Simulation summary

Formula	System	Theory	Remark	Result
polar orthorhombic (Pca21) HfO2 with La on 3.12% of the cation sites, Sc on 3.12% of the cation sites and compensating vacancies on 1.56% of the O sites	stress-free, one quasi-random Hf30LaScO63 cell, uniform polarization reversal through the tetragonal structure	HSE06 on r²SCAN+rVV10 geometries	not checked against measurements; the tetragonal structure is distorted	energy barrier for polarization reversal 58.7 meV per formula unit
C-alloyed polar Pca2₁ Hf0.5Zr0.5O2 with C on 3.12% of cation sites	zero stress, one Zr16Hf15CO64 SQS supercell, coherent switching path through the t-phase	r²SCAN+rVV10	not checked against measurements; the tetragonal structure is distorted	energy barrier for polarization reversal 89.5 meV per formula unit; reaction energy of polarization switching, E_final − E_initial, without dopant rearrangement -0.1 meV per formula unit; ½ΔP on switching, c-axis component 51.4 μC cm⁻²
polar orthorhombic (Pca21) HfO2	-3% biaxially strained (011) film, homogeneous polarization reversal by polar/spacer layer interchange	r²SCAN+rVV10	not checked against measurements	energy barrier for polarization reversal 66.0 meV per formula unit; ½ΔP on switching, c-axis component 59.9 μC cm⁻²; spontaneous polarization in the film thickness direction 43.6 μC cm⁻²
orthorhombic Pca2_1 Hf0.5Zr0.5O2 doped with Ge on 6.25% of the cation sites, with uncompensated vacancies on 1.56% of the O sites	zero stress, one Hf15Zr15Ge2O63 SQS supercell, coherent switching, oxygen moving across the cation planes, Pbcm pathway	PBEsol	not checked against measurements	energy barrier for polarization reversal 145.6 meV per formula unit; reaction energy of polarization switching, E_final − E_initial, without dopant rearrangement 4.9 meV per formula unit; ½ΔP on switching, c-axis component 71.8 μC cm⁻²
yttrium-doped wurtzite GaN (8.33% of cation sites)	(0001) thin film, in-plane biaxial strain -3%, one Ga44Y4N48 quasirandom supercell, homogeneous ferroelectric switching along the path through the planar h-BN-like configuration	LDA	not checked against measurements	energy barrier for polarization reversal 619.5 meV per formula unit; reaction energy of polarization switching, E_final − E_initial, without dopant rearrangement 0.2 meV per formula unit
polar orthorhombic (Pca21) ZrO2	(111)-oriented film under +3% epitaxial (biaxial) strain, coherent polarization switching through the tetragonal phase	r²SCAN+rVV10	not checked against measurements; the tetragonal structure is no minimum here, so the path may pass by others	energy barrier for polarization reversal 16.2 meV per formula unit; ½ΔP on switching, c-axis component 42.5 μC cm⁻²; spontaneous polarization in the film thickness direction 23.9 μC cm⁻²
polar orthorhombic ZrO2 (space group 29) with cation-site Sc at 6.25% and compensating O vacancies on 1.56% of the O sublattice	(111) thin film, +3% epitaxial strain, one Zr30Sc2O63 SQS supercell, lowest unconstrained path found for ferroelectric switching of 32 f.u.	r2SCAN	not checked against measurements; the polar phase is strongly distorted; its saddle is one of uniform reversal	energy barrier for polarization reversal 12.5 meV per formula unit
strontium-doped wurtzite ZnO (8.33% of cation sites)	fully relaxed, one Zn44Sr4O48 SQS, uniform switching through the layered hexagonal (P6_3/mmc) structure	r²SCAN+rVV10	not checked against measurements	energy barrier for polarization reversal 118.3 meV per formula unit; reaction energy of polarization switching, E_final − E_initial, without dopant rearrangement 0.4 meV per formula unit; ½ΔP on switching, c-axis component 80.3 μC cm⁻²
Ge-alloyed polar Pca2₁ Hf0.5Zr0.5O2 with Ge on 6.25% of cation sites	(111) thin film, +2% epitaxial strain, one Hf15Zr15Ge2O64 SQS supercell, lowest unconstrained path found for ferroelectric switching of 32 f.u.	r²SCAN+rVV10	not checked against measurements	energy barrier for polarization reversal 18.9 meV per formula unit
Ce-alloyed polar Pca2₁ HfO2 with Ce on 6.25% of cation sites	ε = -3% (biaxial), (001) film, Hf30Ce2O64 SQS supercell, uniform P reversal along the tetragonal-mediated path	HSE06 on r²SCAN+rVV10 geometries	not checked against measurements	energy barrier for polarization reversal 66.7 meV per formula unit
polar orthorhombic (Pca21) ZrO2 with Y on 12.5% of the cation sites and Nb on 12.5% of the cation sites	stress-free, one quasi-random Zr24Y4Nb4O64 cell, lowest unconstrained path found for polarization reversal in 32 formula units	HSE06 on r²SCAN+rVV10 geometries	not checked against measurements	energy barrier for polarization reversal 8.1 meV per formula unit
polar orthorhombic Hf0.5Zr0.5O2 (space group 29) with cation-site Sc at 6.25% and compensating O vacancies on 1.56% of the O sublattice	(111) thin film, in-plane biaxial strain -2%, one Hf15Zr15Sc2O63 quasirandom supercell, homogeneous ferroelectric switching along the polar/spacer layer-exchange path	LDA	not checked against measurements	energy barrier for polarization reversal 47.0 meV per formula unit; reaction energy of polarization switching, E_final − E_initial, without dopant rearrangement 19.9 meV per formula unit; ½ΔP on switching, c-axis component 56.9 μC cm⁻²
polar orthorhombic ZrO2 (space group 29) with cation-site Sb at 6.25% and compensating O vacancies on 1.56% of the O sublattice	fully relaxed, one Zr30Sb2O63 SQS, lowest unconstrained polarization switching pathway found for 32 f.u.	r²SCAN+rVV10	not checked against measurements	energy barrier for polarization reversal 34.8 meV per formula unit
gallium-doped wurtzite Al0.83Sc0.17N (16.7% of cation sites)	fully relaxed, one Al32Sc8Ga8N48 SQS, uniform switching through the layered hexagonal (P6_3/mmc) structure	PBEsol	not checked against measurements	energy barrier for polarization reversal 168.5 meV per formula unit; reaction energy of polarization switching, E_final − E_initial, without dopant rearrangement 2.0 meV per formula unit
scandium-doped wurtzite AlN (16.7% of cation sites)	(0001) thin film, -3% epitaxial strain, one Al40Sc8N48 SQS supercell, lowest unconstrained path found for ferroelectric switching of 48 f.u.	r2SCAN	not checked against measurements	energy barrier for polarization reversal 80.8 meV per formula unit
wurtzite GaN with Mg on 16.7% of the cation sites and Si on 16.7% of the cation sites	stress-free, one quasi-random Ga32Mg8Si8N48 cell, uniform polarization reversal through the layered hexagonal structure	LDA	not checked against measurements	energy barrier for polarization reversal 404.8 meV per formula unit; reaction energy of polarization switching, E_final − E_initial, without dopant rearrangement 2.7 meV per formula unit; ½ΔP on switching, c-axis component 136.7 μC cm⁻²
lanthanum-doped wurtzite Ga0.75Sc0.25N (8.33% of cation sites)	fully relaxed, one Ga32Sc12La4N48 SQS, lowest unconstrained polarization switching pathway found for 48 f.u.	r²SCAN+rVV10	not checked against measurements	energy barrier for polarization reversal 74.3 meV per formula unit
polar orthorhombic ZrO2 whose cation sites are 6.25% Y and 3.12% Si, with 1.56% of the O sites vacant to compensate	zero stress, one Zr29Y2SiO63 SQS supercell, coherent switching, oxygen moving across the cation planes, Pbcm pathway	r2SCAN	not checked against measurements	energy barrier for polarization reversal 137.0 meV per formula unit; reaction energy of polarization switching, E_final − E_initial, without dopant rearrangement 8.7 meV per formula unit; ½ΔP on switching, c-axis component 72.2 μC cm⁻²
polar orthorhombic (Pca21) Hf0.5Zr0.5O2 with Al on 6.25% of the cation sites and compensating vacancies on 1.56% of the O sites	(111) film at 0% biaxial strain, one quasi-random Hf15Zr15Al2O63 cell, uniform polarization reversal with the polar and spacer layers swapping roles	r²SCAN+rVV10	not checked against measurements; the band's highest image may be no saddle; another path to the same state is lower	energy barrier for polarization reversal 56.6 meV per formula unit
polar orthorhombic (Pca21) Hf0.5Zr0.5O2 with Ge on 6.25% of the cation sites	stress-free, one quasi-random Hf15Zr15Ge2O64 cell, uniform polarization reversal through the tetragonal structure	r2SCAN	not checked against measurements	energy barrier for polarization reversal 27.7 meV per formula unit; reaction energy of polarization switching, E_final − E_initial, without dopant rearrangement 9.6 meV per formula unit; ½ΔP on switching, c-axis component 42.0 μC cm⁻²
polar orthorhombic (Pca21) ZrO2 with Sr on 3.12% of the cation sites and compensating vacancies on 1.56% of the O sites	(001) film at -2% biaxial strain, one quasi-random Zr31SrO63 cell, uniform polarization reversal through the tetragonal structure	HSE06 on r²SCAN+rVV10 geometries	not checked against measurements	energy barrier for polarization reversal 36.0 meV per formula unit
magnesium-doped wurtzite ZnO (66.7% of cation sites)	(0001) thin film, in-plane biaxial strain -1%, one Mg32Zn16O48 quasirandom supercell, homogeneous ferroelectric switching along the path through the planar h-BN-like configuration	PBEsol	not checked against measurements	energy barrier for polarization reversal 195.5 meV per formula unit; reaction energy of polarization switching, E_final − E_initial, without dopant rearrangement -0.3 meV per formula unit
polar orthorhombic ZrO2 whose cation sites are 6.25% Gd and 6.25% Sc, with 3.12% of the O sites vacant to compensate	σ = 0, one Zr28Gd2Sc2O62 SQS supercell, coherent polarization reversal with polar/spacer layer exchange	PBEsol	not checked against measurements; a more distorted form of the stress-free polar phase is lower	energy barrier for polarization reversal 19.8 meV per formula unit; reaction energy of polarization switching, E_final − E_initial, without dopant rearrangement 16.3 meV per formula unit; ½ΔP on switching, c-axis component 41.8 μC cm⁻²
indium-doped wurtzite AlN (25% of cation sites)	fully relaxed, one Al36In12N48 SQS, lowest unconstrained polarization switching pathway found for 48 f.u.	HSE06 on r²SCAN+rVV10 geometries	not checked against measurements	energy barrier for polarization reversal 93.7 meV per formula unit
polar orthorhombic (Pca21) HfO2 with Sn on 3.12% of the cation sites and uncompensated vacancies on 1.56% of the O sites	stress-free, one quasi-random Hf31SnO63 cell, uniform polarization reversal with the polar and spacer layers swapping roles	PBEsol	not checked against measurements; another path to the same state is lower	energy barrier for polarization reversal 89.1 meV per formula unit
indium-doped wurtzite AlN (33.3% of cation sites)	(0001) thin film, -1% epitaxial strain, one Al32In16N48 SQS supercell, lowest unconstrained path found for ferroelectric switching of 48 f.u.	LDA	not checked against measurements	energy barrier for polarization reversal 101.9 meV per formula unit
Pca2₁ HfO2 with Lu on 12.5% and Nb on 12.5% of the cation sites	zero stress, one Hf24Lu4Nb4O64 SQS supercell, coherent switching path through the t-phase	r2SCAN	not checked against measurements	energy barrier for polarization reversal 57.4 meV per formula unit; reaction energy of polarization switching, E_final − E_initial, without dopant rearrangement -2.0 meV per formula unit; ½ΔP on switching, c-axis component 52.2 μC cm⁻²
wurtzite GaN with Sc on 33.3% of the cation sites, with the dopants confined to every second basal plane	stress-free, Ga32Sc16N48 cell, lowest unconstrained path found for polarization reversal in 48 formula units	HSE06 on r²SCAN+rVV10 geometries	not checked against measurements	energy barrier for polarization reversal 79.4 meV per formula unit
Ti-alloyed polar Pca2₁ HfO2 with Ti on 3.12% of cation sites	zero stress, one Hf31TiO64 SQS supercell, coherent switching, oxygen moving across the cation planes, Pbcm pathway	r²SCAN+rVV10	not checked against measurements	energy barrier for polarization reversal 160.2 meV per formula unit; reaction energy of polarization switching, E_final − E_initial, without dopant rearrangement 0.0 meV per formula unit; ½ΔP on switching, c-axis component 68.3 μC cm⁻²
Pca2₁ ZrO2 with In on 12.5% and Nb on 12.5% of the cation sites	fully relaxed, one Zr24In4Nb4O64 SQS, lowest unconstrained polarization switching pathway found for 32 f.u.	HSE06 on r²SCAN+rVV10 geometries	not checked against measurements	energy barrier for polarization reversal 19.2 meV per formula unit
polar orthorhombic HfO2 (space group 29) with cation-site Al at 6.25% and compensating O vacancies on 1.56% of the O sublattice	ε = +2% (biaxial), (111) film, Hf30Al2O63 SQS supercell, uniform P reversal along the tetragonal-mediated path	r²SCAN+rVV10	not checked against measurements; the tetragonal structure is distorted	energy barrier for polarization reversal 45.0 meV per formula unit; reaction energy of polarization switching, E_final − E_initial, without dopant rearrangement 37.1 meV per formula unit; ½ΔP on switching, c-axis component 35.3 μC cm⁻²; spontaneous polarization in the film thickness direction 20.1 μC cm⁻²
polar orthorhombic Hf0.5Zr0.5O2 (space group 29) with cation-site Y at 6.25% and compensating O vacancies on 1.56% of the O sublattice	(001) film, +2% biaxial strain, Hf15Zr15Y2O63 SQS cell, homogeneous polarization switching via Pbcm with O crossing the cation planes	r2SCAN	not checked against measurements	energy barrier for polarization reversal 169.8 meV per formula unit; reaction energy of polarization switching, E_final − E_initial, without dopant rearrangement 4.7 meV per formula unit; ½ΔP on switching, c-axis component 71.1 μC cm⁻²